Task: estimate the G0W0@ωB97X-D3(BJ)//ωB97X-D3(BJ) result for gaseous Ni(OMe)2 (name: dimethoxonickel) (remark: not checked against measurements).
Answer: binding energy of occupied level 7 (counted from the highest, with levels of like energy grouped) 10.6 eV, binding energy of occupied level 8 (counted from the highest, with levels of like energy grouped) 10.8 eV, binding energy of occupied level 9 (counted from the highest, with levels of like energy grouped) 11.0 eV, binding energy of occupied level 10 (counted from the highest, with levels of like energy grouped) 11.3 eV, binding energy of occupied level 11 (counted from the highest, with levels of like energy grouped) 12.0 eV and binding energy of occupied level 12 (counted from the highest, with levels of like energy grouped) 13.8 eV

Q: What does G0W0@ωB97X-D3(BJ)//ωB97X-D3(BJ) give for gaseous RhH(chd) (name: (1,3-cyclohexadiene)hydridorhodium) (remark: not checked against measurements)?
A: The binding energy of occupied level 7 (counted from the highest, with levels of like energy grouped) is 12.2 eV, the binding energy of occupied level 8 (counted from the highest, with levels of like energy grouped) is 12.4 eV, the binding energy of occupied level 9 (counted from the highest, with levels of like energy grouped) is 13.1 eV, the binding energy of occupied level 10 (counted from the highest, with levels of like energy grouped) is 14.3 eV, the binding energy of occupied level 11 (counted from the highest, with levels of like energy grouped) is 14.6 eV and the binding energy of occupied level 12 (counted from the highest, with levels of like energy grouped) is 15.7 eV.

Q: What does G0W0@ωB97X-D3(BJ)//ωB97X-D3(BJ) give for gaseous MoCl4(OEt) (name: tetrachloro(ethoxo)molybdenum) (remark: not checked against measurements)?
A: The binding energy of occupied level 7 (counted from the highest, with levels of like energy grouped) is 11.9 eV, the binding energy of occupied level 8 (counted from the highest, with levels of like energy grouped) is 12.5 eV, the binding energy of occupied level 9 (counted from the highest, with levels of like energy grouped) is 12.7 eV, the binding energy of occupied level 10 (counted from the highest, with levels of like energy grouped) is 12.9 eV, the binding energy of occupied level 11 (counted from the highest, with levels of like energy grouped) is 13.3 eV and the binding energy of occupied level 12 (counted from the highest, with levels of like energy grouped) is 13.6 eV.

Q: What does G0W0@ωB97X-D3(BJ)//ωB97X-D3(BJ) give for gaseous OsMe (name: methylosmium) (remark: not checked against measurements)?
A: The binding energy of occupied level 7 (counted from the highest, with levels of like energy grouped) is 11.3 eV, the binding energy of occupied level 8 (counted from the highest, with levels of like energy grouped) is 11.9 eV, the binding energy of occupied level 9 (counted from the highest, with levels of like energy grouped) is 14.3 eV, the binding energy of occupied level 10 (counted from the highest, with levels of like energy grouped) is 14.6 eV and the binding energy of occupied level 11 (counted from the highest, with levels of like energy grouped) is 22.2 eV.

Q: What does G0W0@ωB97X-D3(BJ)//ωB97X-D3(BJ) give for gaseous IrF3 (name: iridium trifluoride) (remark: not checked against measurements)?
A: The binding energy of occupied level 7 (counted from the highest, with levels of like energy grouped) is 15.3 eV, the binding energy of occupied level 8 (counted from the highest, with levels of like energy grouped) is 15.3 eV, the binding energy of occupied level 9 (counted from the highest, with levels of like energy grouped) is 15.9 eV, the binding energy of occupied level 10 (counted from the highest, with levels of like energy grouped) is 16.1 eV, the binding energy of occupied level 11 (counted from the highest, with levels of like energy grouped) is 16.7 eV and the binding energy of occupied level 12 (counted from the highest, with levels of like energy grouped) is 16.9 eV.

Q: What does G0W0@ωB97X-D3(BJ)//ωB97X-D3(BJ) give for gaseous PH(NHMe)2 (name: bis(methylamino)phosphine)?
A: The binding energy of occupied level 7 (counted from the highest, with levels of like energy grouped) is 14.7 eV, the binding energy of occupied level 8 (counted from the highest, with levels of like energy grouped) is 15.1 eV, the binding energy of occupied level 9 (counted from the highest, with levels of like energy grouped) is 15.4 eV, the binding energy of occupied level 10 (counted from the highest, with levels of like energy grouped) is 16.1 eV, the binding energy of occupied level 11 (counted from the highest, with levels of like energy grouped) is 16.5 eV and the binding energy of occupied level 12 (counted from the highest, with levels of like energy grouped) is 19.6 eV.

Q: What does G0W0@ωB97X-D3(BJ)//ωB97X-D3(BJ) give for gaseous Sb(NH2) (name: amidoantimony) (remark: not checked against measurements; a ground state's spin is unsure)?
A: The binding energy of occupied level 7 (counted from the highest, with levels of like energy grouped) is 16.3 eV, the binding energy of occupied level 8 (counted from the highest, with levels of like energy grouped) is 16.5 eV, the binding energy of occupied level 9 (counted from the highest, with levels of like energy grouped) is 17.4 eV and the binding energy of occupied level 10 (counted from the highest, with levels of like energy grouped) is 26.4 eV.

Task: estimate the G0W0@ωB97X-D3(BJ)//ωB97X-D3(BJ) result for gaseous HfCl4(NHMe2) (name: tetrachloro(dimethylamine)hafnium) (remark: not checked against measurements).
Answer: binding energy of occupied level 7 (counted from the highest, with levels of like energy grouped) 12.9 eV, binding energy of occupied level 8 (counted from the highest, with levels of like energy grouped) 13.8 eV, binding energy of occupied level 9 (counted from the highest, with levels of like energy grouped) 14.3 eV, binding energy of occupied level 10 (counted from the highest, with levels of like energy grouped) 14.6 eV, binding energy of occupied level 11 (counted from the highest, with levels of like energy grouped) 15.1 eV and binding energy of occupied level 12 (counted from the highest, with levels of like energy grouped) 16.4 eV

Task: estimate the G0W0@ωB97X-D3(BJ)//ωB97X-D3(BJ) result for gaseous AsH2(vinyl) (name: vinylarsine).
Answer: binding energy of occupied level 7 (counted from the highest, with levels of like energy grouped) 18.5 eV

Q: What does G0W0@ωB97X-D3(BJ)//ωB97X-D3(BJ) give for gaseous WF2Cl2 (name: dichlorodifluorotungsten) (remark: not checked against measurements)?
A: The binding energy of occupied level 7 (counted from the highest, with levels of like energy grouped) is 13.8 eV, the binding energy of occupied level 8 (counted from the highest, with levels of like energy grouped) is 14.1 eV, the binding energy of occupied level 9 (counted from the highest, with levels of like energy grouped) is 14.3 eV, the binding energy of occupied level 10 (counted from the highest, with levels of like energy grouped) is 15.6 eV, the binding energy of occupied level 11 (counted from the highest, with levels of like energy grouped) is 16.1 eV and the binding energy of occupied level 12 (counted from the highest, with levels of like energy grouped) is 16.5 eV.

Q: What does G0W0@ωB97X-D3(BJ)//ωB97X-D3(BJ) give for gaseous TiOCl2 (name: dichlorooxotitanium) (remark: not checked against measurements)?
A: The binding energy of occupied level 7 (counted from the highest, with levels of like energy grouped) is 13.7 eV, the binding energy of occupied level 8 (counted from the highest, with levels of like energy grouped) is 13.7 eV, the binding energy of occupied level 9 (counted from the highest, with levels of like energy grouped) is 13.9 eV, the binding energy of occupied level 10 (counted from the highest, with levels of like energy grouped) is 24.8 eV and the binding energy of occupied level 11 (counted from the highest, with levels of like energy grouped) is 28.3 eV.

Task: estimate the G0W0@ωB97X-D3(BJ)//ωB97X-D3(BJ) result for gaseous SiMe(OEt)3 (name: triethoxy(methyl)silane).
Answer: binding energy of occupied level 7 (counted from the highest, with levels of like energy grouped) 13.6 eV, binding energy of occupied level 8 (counted from the highest, with levels of like energy grouped) 13.8 eV, binding energy of occupied level 9 (counted from the highest, with levels of like energy grouped) 14.2 eV, binding energy of occupied level 10 (counted from the highest, with levels of like energy grouped) 14.3 eV, binding energy of occupied level 11 (counted from the highest, with levels of like energy grouped) 14.7 eV and binding energy of occupied level 12 (counted from the highest, with levels of like energy grouped) 15.8 eV

Q: What does G0W0@ωB97X-D3(BJ)//ωB97X-D3(BJ) give for gaseous HfCl4(CO) (name: carbonyltetrachlorohafnium) (remark: not checked against measurements)?
A: The binding energy of occupied level 7 (counted from the highest, with levels of like energy grouped) is 14.0 eV, the binding energy of occupied level 8 (counted from the highest, with levels of like energy grouped) is 16.6 eV, the binding energy of occupied level 9 (counted from the highest, with levels of like energy grouped) is 18.1 eV, the binding energy of occupied level 10 (counted from the highest, with levels of like energy grouped) is 20.9 eV, the binding energy of occupied level 11 (counted from the highest, with levels of like energy grouped) is 24.8 eV and the binding energy of occupied level 12 (counted from the highest, with levels of like energy grouped) is 37.2 eV.

Q: What does G0W0@ωB97X-D3(BJ)//ωB97X-D3(BJ) give for gaseous WBr6 (name: tungsten hexabromide) (remark: not checked against measurements)?
A: The binding energy of occupied level 7 (counted from the highest, with levels of like energy grouped) is 14.5 eV, the binding energy of occupied level 8 (counted from the highest, with levels of like energy grouped) is 24.1 eV and the binding energy of occupied level 9 (counted from the highest, with levels of like energy grouped) is 24.9 eV.

Task: estimate the G0W0@ωB97X-D3(BJ)//ωB97X-D3(BJ) result for gaseous B(OMe)3 (name: trimethoxyborane).
Answer: binding energy of occupied level 7 (counted from the highest, with levels of like energy grouped) 15.5 eV, binding energy of occupied level 8 (counted from the highest, with levels of like energy grouped) 16.3 eV, binding energy of occupied level 9 (counted from the highest, with levels of like energy grouped) 17.2 eV and binding energy of occupied level 10 (counted from the highest, with levels of like energy grouped) 18.0 eV

Task: estimate the G0W0@ωB97X-D3(BJ)//ωB97X-D3(BJ) result for gaseous Rh(OH) (name: hydroxorhodium) (remark: not checked against measurements).
Answer: binding energy of occupied level 7 (counted from the highest, with levels of like energy grouped) 11.3 eV, binding energy of occupied level 8 (counted from the highest, with levels of like energy grouped) 11.9 eV, binding energy of occupied level 9 (counted from the highest, with levels of like energy grouped) 12.2 eV, binding energy of occupied level 10 (counted from the highest, with levels of like energy grouped) 15.3 eV and binding energy of occupied level 11 (counted from the highest, with levels of like energy grouped) 28.9 eV

Task: estimate the G0W0@ωB97X-D3(BJ)//ωB97X-D3(BJ) result for gaseous Co(CO)2(NO)(N2) (name: dicarbonyl(dinitrogen)(nitrosyl)cobalt) (remark: not checked against measurements; spin-contaminated).
Answer: binding energy of occupied level 7 (counted from the highest, with levels of like energy grouped) 14.8 eV, binding energy of occupied level 8 (counted from the highest, with levels of like energy grouped) 15.0 eV, binding energy of occupied level 9 (counted from the highest, with levels of like energy grouped) 15.1 eV, binding energy of occupied level 10 (counted from the highest, with levels of like energy grouped) 15.7 eV, binding energy of occupied level 11 (counted from the highest, with levels of like energy grouped) 15.8 eV and binding energy of occupied level 12 (counted from the highest, with levels of like energy grouped) 16.3 eV

Task: estimate the G0W0@ωB97X-D3(BJ)//ωB97X-D3(BJ) result for gaseous Hf(SiCl3)Cl3 (name: trichloro(trichlorosilyl)hafnium) (remark: not checked against measurements).
Answer: binding energy of occupied level 7 (counted from the highest, with levels of like energy grouped) 13.7 eV, binding energy of occupied level 8 (counted from the highest, with levels of like energy grouped) 13.8 eV, binding energy of occupied level 9 (counted from the highest, with levels of like energy grouped) 14.5 eV, binding energy of occupied level 10 (counted from the highest, with levels of like energy grouped) 17.5 eV, binding energy of occupied level 11 (counted from the highest, with levels of like energy grouped) 25.3 eV and binding energy of occupied level 12 (counted from the highest, with levels of like energy grouped) 26.3 eV

Q: What does G0W0@ωB97X-D3(BJ)//ωB97X-D3(BJ) give for gaseous LuBr2 (name: lutetium dibromide) (remark: not checked against measurements)?
A: The binding energy of occupied level 7 (counted from the highest, with levels of like energy grouped) is 17.6 eV, the binding energy of occupied level 8 (counted from the highest, with levels of like energy grouped) is 23.2 eV, the binding energy of occupied level 9 (counted from the highest, with levels of like energy grouped) is 23.5 eV and the binding energy of occupied level 10 (counted from the highest, with levels of like energy grouped) is 37.3 eV.

Task: estimate the G0W0@ωB97X-D3(BJ)//ωB97X-D3(BJ) result for gaseous SiOCl2 (name: dichlorooxosilicon).
Answer: binding energy of occupied level 7 (counted from the highest, with levels of like energy grouped) 14.4 eV, binding energy of occupied level 8 (counted from the highest, with levels of like energy grouped) 15.6 eV and binding energy of occupied level 9 (counted from the highest, with levels of like energy grouped) 17.9 eV